Simulation summary

crystal; space group; theory; remark; energy of formation [eV/atom]
InGaSb2; Pmm2; PBEsol+SOC; doubtful: it includes the strain energy of another functional's geometry; 0.03